Computed values

| Formula | Symmetry | System | Method | Remark | Result |
|---|---|---|---|---|---|
| gas-phase dissociative electron attachment e⁻ + SnMe(SiH3) → Sn(SiH3)⁻ + CH3 | - | - | CCSD(T)//ωB97X-D3(BJ) | not checked against measurements | thermodynamic threshold energy at 0 K 0.70 eV |
| gaseous BCl2(OH2) | - | name: aquadichloroboron | binary-encounter-Bethe (BEB) theory on Hartree-Fock orbitals with an ωB97M-V threshold | not checked against measurements | total electron-impact ionization cross section Q_ion(8 eV) 0.125 Å²; total electron-impact ionization cross section Q_ion(10 eV) 0.435 Å²; total electron-impact ionization cross section Q_ion(12 eV) 0.718 Å²; total electron-impact ionization cross section Q_ion(15 eV) 1.91 Å²; total electron-impact ionization cross section Q_ion(20 eV) 4.25 Å²; total electron-impact ionization cross section Q_ion(30 eV) 7.47 Å² |
| Ge (Fd-3m) doped with 0.781 at.% substitutional Sn (3.4×10²⁰ cm⁻³) | - | periodic array of neutral dopants, at the undoped r2SCAN lattice, no spin-orbit coupling, conduction band edge taken at L | TASK on r2SCAN geometries | not checked against measurements | electron–dopant scattering potential (rms matrix element × cell volume) for states 0.96 Å⁻¹ apart and 0.02 eV from the band edge 53 eV Å³ |
| CoSi (cobalt monosilicide) | P213 | vacant Si site (Va_{Si}) | PBEsol + dilute-defect thermodynamics with r2SCAN vibrations | the same calculation in r2SCAN missed its lab check on diffusion in compounds; the vibrations' electronic state is unsure | log10 ceq (per lattice site) at 400 °C, stoichiometric composition -14.0; base-10 logarithm of the equilibrium number of defects per lattice site at 400 °C in off-stoichiometric material with 0.2 at.% excess cobalt -10.4; base-10 logarithm of the equilibrium number of defects per lattice site at 400 °C in off-stoichiometric material with 0.2 at.% excess silicon -21.1 |
| vacancy-compensated Mg-doped Hf0.5Zr0.5O2 (monoclinic, P21/c) with 3.12% Mg on cation sites and 1.56% vacancies on O sites | - | clamped to the polar phase's (001) plane at +1% biaxial strain, in its own lowest orientation, one quasi-random Zr16Hf15MgO63 cell | r2SCAN+rVV10 | - | lattice parameter β of the monoclinic cell 99.1 °; average volume per cation 34.77 Å3; mean in-plane stress (tensile positive) 3.1 GPa |
| amorphous SiO2 surface at a coverage of 4.1 OH per nm² | - | C atom (in C12H14Hf; bonded to 3 H and C; one of 2 alike) of the adsorbed product of the step O-H* + O-Hf(MeCp)2(OMe)* → (O)2Hf(MeCp)2* + MeOH (earlier: Hf(MeCp)2Me(OMe) binds at O-H and loses Me as CH4), coverage 0.69 per nm² | PBEsol ΔSCF on r2SCAN+rVV10 geometries | its lab check passed, but had no case like this; one small patch, and a learned potential made the glass; the surface is metastable, as it has a lower form; the product may have lower forms | C 1s BE (vs. E_vac of the adsorbate-free surface, one-point calibration to experiment) 290.60 eV |
| Co (0001), bare | - | inhibitor layer of acetic acid (bound by AcOH → C2H3O2* + ½ H2), 1.47 nm² cell | optB88-vdW//r2SCAN+rVV10 | r2SCAN+rVV10 missed its lab check on layers' densities and losses | differential adsorption reaction energy per molecule, 0 → 0.7 molecules/nm² (negative = exothermic) -0.98 eV; differential adsorption reaction energy per molecule, 0.7 → 1.4 molecules/nm² (negative = exothermic) -1.08 eV; differential adsorption reaction energy per molecule, 1.4 → 2 molecules/nm² (negative = exothermic) -1.15 eV; differential adsorption reaction energy per molecule, 2 → 2.7 molecules/nm² (negative = exothermic) -1.09 eV; differential adsorption reaction energy per molecule, 2.7 → 4.1 molecules/nm² (negative = exothermic) -1.12 eV; differential adsorption reaction energy per molecule, 4.1 → 4.8 molecules/nm² (negative = exothermic) -1.29 eV |
| amorphous Si36O75H6 cell representing SiO2 with one OH per six silicon atoms | - | reaction Si-O + H2 → Si-H + H-O of one molecule with one Si-O bond, at one 1.63 Å bond picked for a low product, with the attacked Si bonded to 4 O, and the leaving O to 2 Si at an angle of 125° to the bond | rev-vdW-DF2 on r2SCAN+rVV10 geometries | the same calculation in r2SCAN+rVV10 missed its lab check on reaction energies; the glass is a bond-switching model | energy of reaction from the separated gas molecule and glass, negative when energetically favored 0.54 eV |
| the gas-phase ion-pair formation e⁻ + CH2ClCH2Cl → CH2ClCH2⁺ (rearranged) + Cl⁻ + e⁻ | - | parent molecule: 1,2-dichloroethane | r2SCAN-D4//ωB97X-D3(BJ) | not checked against measurements | thermodynamic threshold energy at 0 K 7.51 eV |
| reaction NH3* + I* → NH2* + HI* on the Ni/Si-terminated NiSi(111) surface | - | - | harmonic transition-state theory on RPBE//rev-vdW-DF2 | - | log10(kf/s⁻¹) at 200 °C, per site at unit coverages 0.6; log10(kf/s⁻¹) at 300 °C, per site at unit coverages 3.0; log10(kf/s⁻¹) at 400 °C, per site at unit coverages 4.7; log10 of the reverse rate constant in s⁻¹ at 300 °C, per site at unit coverages 12.6 |
| 4H-silicon carbide | - | Fe on the Si site (Fe_{Si}), 4H polytype, charge +1, spin 3/2, on the hexagonal site of Si, about C3v symmetry, nucleus: Si with 4 C at 1.88 to 1.89 Å, 3.08 Å from the atom with the most spin, mean of 3 alike | DD-PBE0 on HSE06 geometries | the ground state is unsure; the isotropic part lacks core polarization | ²⁹Si isotropic hf coupling (Axx + Ayy + Azz)/3 -2.01 MHz; ²⁹Si anisotropic HFCC A_aniso (A∥ = A_iso + 2A_aniso) -0.84 MHz |
| the gas-phase reaction Zr(NMe2)3(OiPr) → Zr(NMe2)2(OiPr) + NMe2 | - | - | PBE0-D3(BJ) | not checked against measurements | BDE at 298 K 350.2 kJ mol⁻¹; reaction entropy at 298 K and 1 bar 192 J/(mol K) |
| MgO (magnesium oxide) | - | magnesium divacancy (Va_{Mg}–Va_{Mg}), charge -2, spin 1, about D2h symmetry, nucleus: O with 6 Mg at 2.09 to 2.16 Å, 2.68 Å from the atom with the most spin, mean of 2 alike | HSE | - | atomic p spin population ρp (PAW sphere) 0.091 electrons |
| gas-phase reaction Cr(CO)5(py) → Cr(CO)4(py) + CO | - | py: pyridine | a collision-limit estimate on PBE0-D3(BJ) | not checked against measurements | upper bound on log10(k∞/s⁻¹) at 200 °C 1.2; upper bound on log10(k∞/s⁻¹) at 300 °C 4.3; upper bound on log10(k∞/s⁻¹) at 400 °C 6.5 |
| wurtzite AlN with In on 33.3% of the cation sites | - | stress-free, one quasi-random Al32In16N48 cell | GGA-PBEsol | the same calculation in r2SCAN+rVV10 missed its lab check | electromechanical coupling factor kt² 5.2 % |
| gas-phase reaction [MoO2Cl2]2 → 2 MoO2Cl2 | - | - | r2SCAN-D4//PBE0-D3(BJ) | not checked against measurements; the dimer is a loose pair | dissociation enthalpy at 298 K 24.9 kJ mol⁻¹ |
| amorphous Al2O3 with 7.2 OH per nm² | - | reaction O-H* + AlMe2(OiPr) → O-AlMe2* + iPrOH (AlMe2(OiPr) = isopropoxodimethylaluminium) at a full inhibitor layer of bis(dimethylamino)dimethylsilane (bound by SiMe2(NMe2)2 + H* → SiC4H12N* + C2H7N; 1.8 per nm²), 1.11 nm² cell, gas at 10 Pa | transition-state theory on rev-vdW-DF2//r2SCAN+rVV10 | not checked against measurements; one patch of a glass that a learned potential made; the slab has a lower form; with estimated vibrations | log k (base 10, k in s⁻¹) for the surface reaction from the adsorbed state at 250 °C 1.1 |
| anatase TiO2 with 2 Y for Ti and 1 O vacancy in 16 formula units | - | lowest arrangement found, stress-free, space group P1, the ideal anatase cell's axes a ≤ b, single domain at 0 K and fixed strain | r2SCAN+rVV10 with PBEsol's Born charges and ε∞ | this method missed its lab check; the anatase cell is probably only metastable; functionals disagree on whether it's polar; the cell is polar, so this may be a frozen ferroelectric's response | average static dielectric constant 41.2; static relative permittivity along the a axis 53.1; static dielectric tensor component εbb 44.3; static εr along c 26.2 |
| 6-cation-layer unsupported (001) slab of anatase TiO2 (space group I41/amd) | - | 2×2 cell, with 3 H2O taken up on each face per 57 Å² cell | r2SCAN+rVV10 | not checked against measurements | percent change in the distance between cation planes 1 and 2 with respect to the bulk (counting inward from each surface and averaging the two) 0.1 %; percent change in the distance between cation planes 2 and 3 with respect to the bulk (counting inward from each surface and averaging the two) -0.1 %; percent change in the distance between cation planes 3 and 4 with respect to the bulk (counting inward from each surface and averaging the two) 0.1 % |
| gas-phase protolysis Ir(MeCp)(cod) + HCl → Ir(cod)Cl + MeCpH | - | MeCpH: 1-methylcyclopentadiene, cod: 1,5-cyclooctadiene | ωB97M-V//ωB97X-D3(BJ) | - | κ_Eck at 100 °C for the highest-lying TS 1; κ_Eck at 200 °C for the highest-lying TS 1; κ_Eck at 300 °C for the highest-lying TS 1; κ_Eck at 400 °C for the highest-lying TS 1 |
| H at an interstitial site in amorphous In-Ga oxide (In:Ga = 1:2 at. ratio) | - | charge +1, as a hydroxyl whose O is bonded to Ga at 2.00 Å, In at 2.19 Å, In at 2.40 Å, with the next O 1.77 Å from H | r²SCAN | a learned potential made the glass; this method's wavenumbers just missed their lab check | harmonic vibrational frequency of the O-H stretch 3319 1/cm; R_O-H 0.986 Å; net Bader charge of H 0.61 e |
| wet-etch step in which aqueous OH⁻ and N(CH3)4⁺ together break the Si-O bond of the SiO2 model Si(OSiH3)2(OH)-OSiH3 | - | 3 further explicit waters, etchant at 1 mol/L, its parts already together, associative path | ωB97M-V/C-PCM//B3LYP-D4 | this method missed its lab check | ΔG‡(25 °C, largest rise from reactants or any earlier minimum) 67.3 kJ mol⁻¹; decadic logarithm of the Eyring–Polanyi rate per bond in s⁻¹ at 25 °C with the pre-formed etchant complex at 1 mol dm⁻³ 1.0 |
| CH2C(C)CCCH(ads) → CH2C(C)C(ads) + CHC(ads) on Ru(10-15) | - | - | harmonic transition-state theory on r2SCAN+rVV10//rev-vdW-DF2 | the same calculation in rev-vdW-DF2 missed its lab check on barriers | log10 of the rate constant of the forward reaction in s⁻¹ at 200 °C 1.9; log10 of the rate constant of the forward reaction in s⁻¹ at 300 °C 3.8; log10 of the rate constant of the forward reaction in s⁻¹ at 400 °C 5.2; log10 of the reverse rate constant in s⁻¹ at 300 °C, per site at unit coverages -3.0 |
| pair of Pt(111) electrodes separated by amorphous Al2O3 | - | Al atom (bonded to 3 O at 1.75 to 1.80 Å and 2 Pt at 2.55 to 2.73 Å; 2.2 Å into the amorphous Al2O3 from the electrode's outer plane) in a stack | r2SCAN ΔSCF | atoms' shifts narrowly missed their lab check; one small model of the interface; the shift's zero is unsure by a few tenths of an eV; the frozen core made Al's shifts 12% off in test molecules | EB − ⟨EB⟩ for Al 2p (average taken in amorphous Al2O3, 3–5.5 Å from the metal) -0.67 eV |
| second transition state in the aqueous cleavage of the Si-O bond of Si(CH3)3-OSiH3 (a cluster model of a low-k organosilicate) by F⁻ | - | 3 further explicit waters, etchant at 1 mol/L, associative path; at this point: Si-O breaks | B3LYP-D4/C-PCM | - | Si–O(leaving group) distance 2.245 Å; magnitude of the imaginary frequency ν‡ 78 1/cm |
| the reaction Ti(NH)F3* → TiNF3* + H* on N/Ti-terminated TiN(100) | - | - | harmonic transition-state theory on RPBE//rev-vdW-DF2 | - | log10 of the rate constant of the forward reaction in s⁻¹ at 200 °C -2.8; log10 of the rate constant of the forward reaction in s⁻¹ at 300 °C -0.1; log10 of the rate constant of the forward reaction in s⁻¹ at 400 °C 1.8; log10 of the reverse rate constant in s⁻¹ at 300 °C, per site at unit coverages 7.0 |
| dissociative electron ionisation of an isolated BCl molecule into B⁺, neutral Cl and 2 outgoing electrons | - | - | CCSD(T)//ωB97X-D3(BJ) | not checked against measurements | thermodynamic threshold energy at 0 K 13.44 eV |
| O vacancy near the interface of an amorphous HfO2 layer on a MoS2 monolayer | - | 4.2 Å into the amorphous HfO2 from interface 1, at a site bonded to 3 Hf, Fermi level at the VBM of monolayer MoS2, against O2 molecules | r2SCAN+rVV10 | one site in one model; a lower structure may be missing; not checked against measurements | formation energy for a defect charge of +2 1.70 eV |
| a-In–Ga–Zn–O with cation ratio In:Ga:Zn = 3:2:1 | - | Ga atom (bonded to 4 O; 2.73 Å from the defect) at an O vacancy holding one H (charge +1; as H on metal; the missing O was bonded to 3 In and 1 Ga; nearest metals In at 1.9 Å, In at 2.2 Å, In at 2.6 Å, Ga at 2.7 Å and In at 3.8 Å) | r²SCAN | not checked against measurements; a learned potential made the glass; without the cell's charged background, about 0.2 eV higher per unit of positive charge; with the core hole its sign may differ | initial-state Ga 1s core-level shift (CLS) from the mean Ga binding energy in the defect-free film 0.14 eV; defect-induced initial-state shift in the Ga 1s binding energy of the same atom 0.17 eV |
| a-In–Ga–Zn–O with cation ratio In:Ga:Zn = 1:2:1 | - | In atom (bonded to 6 O; 3.85 Å from the defect) at an O vacancy holding two H (charge 0; as two H on metals; the missing O was bonded to 3 In; nearest metals In at 2.1 Å, In at 2.1 Å, In at 2.1 Å, Ga at 3.2 Å and Zn at 3.7 Å) | HSE06 on r2SCAN geometries | such values missed their lab check, which had only other elements; a learned potential made the glass | QCC C_Q for In-115 -428 MHz |
| wurtzite AlN with Gd on 33.3% of the cation sites | - | (0001) film at +1% biaxial strain, one quasi-random Al32Gd16N48 cell | HSE06 on r2SCAN+rVV10 geometries | this method missed its lab check; 4f levels left out | calculated band gap (counting any defect levels) 3.60 eV |
| gaseous WCl2 | - | name: tungsten dichloride | ωB97X-D3(BJ) | a ground state's spin is unsure | ω_1 (harmonic, 3 modes in ascending order) 64 1/cm; ω_2 (harmonic, 3 modes in ascending order) 393 1/cm; ω_3 (harmonic, 3 modes in ascending order) 403 1/cm |